Si5C [P-6m2], -3% uniaxial strain along [1-100]
functional: r2SCAN meta-GGA
lattice constant a: 3.505 Å
lattice constant c: 18.14 Å
density: 2.573 g/cm³
mean distance to the nearest neighbour: 2.111 Å
shortest distance from C to its first shell of neighbours: 1.922 Å
longest distance from C to its first shell of neighbours: 2.139 Å

tetragonal La₂AsTe [P4/mmm]
functional: AM05
lowest optical phonon at the zone centre (negative if imaginary): 64.37 cm⁻¹

AgB [P-3m1], on the lattice of PtB
functional: DFT-LDA
calculated band gap: 0.0 eV

orthorhombic RePd₂PtO₆ [Cmmm]
functional: HSE06 hybrid DFT
remark: doubtful: it relaxed to a cell whose proportions differ from the given one's by over 8%
lowest optical phonon at the zone centre (negative if imaginary): -183.8 cm⁻¹